Calculated properties

Calculations on the reaction Co(iPr-dad)2* → Co(CH3CH(CH3)NCHCNCH(CH3)CH3)(iPr-dad)* + H* on Co/Si-terminated CoSi(100) precovered with 14.1 Si per nm² (1.56 nm² cell, iPr-dad: 1,4-diisopropyl-1,4-diazabutadiene) with r2SCAN+rVV10//rev-vdW-DF2 (remark: the same calculation in rev-vdW-DF2 missed its lab check on clean surfaces' barriers; the surface itself rearranges; the slab's lower magnetic state isn't used) yield an energy of the transition state relative to the gas-phase reactant of -0.40 eV and an energy of the transition state less that on the clean surface, both relative to the gas of 0.73 eV.
Calculations on a double O substitution at adjacent upper and lower Se sites of an isolated 2H-MoSe<sub>2</sub> monolayer with HSE06 hybrid DFT (remark: a lower bound, as the guest's own compounds aren't counted; not checked against measurements) yield a formation energy when neutral (Mo-rich, with O from O2 gas) of -4.84 eV and a formation energy when neutral (Se-rich, with O from O2 gas) of -2.53 eV.